Compound & Case & Theory & Remark & Result \\
\hline
the aqueous cleavage of the Si-N bond of Si(NHSiH3)F2-NHSiH3 (a cluster model of silicon nitride) by water (helped by NH3) & 3 further explicit waters, etchant at 1 mol/L, associative path & ωB97M-V/SMD//B3LYP-D4 & this method missed its lab check; ωB97M-V's Si-N barriers are far below those from measured etch rates & Gibbs free energy barrier at 25 °C (largest rise from the reactants or any preceding minimum) 37.3 kJ mol⁻¹; log10 of the per-bond transition state theory rate in s⁻¹ at 25 °C in 1 M etchant 6.3; decimal logarithm of the second-order Eyring rate coefficient per bond in dm³ mol⁻¹ s⁻¹ at 25 °C and infinite dilution 6.3 \\
non-crystalline In–Ga–Zn oxide with [In]:[Ga]:[Zn] = 1:2:1 & Ga atom (bonded to 4 O; 3.98 Å from the defect) at an O vacancy holding two H (charge +2; as one H on metal and a hydroxyl; the missing O was bonded to 1 In, 1 Ga and 1 Zn; nearest metals Zn at 1.9 Å, Ga at 2.1 Å, In at 2.9 Å, Ga at 3.3 Å and Ga at 3.3 Å) & LAK on r²SCAN geometries & such values missed their lab check; a learned potential made the glass & nuclear quadrupole coupling constant C_Q of ⁷¹Ga -11.5 MHz \\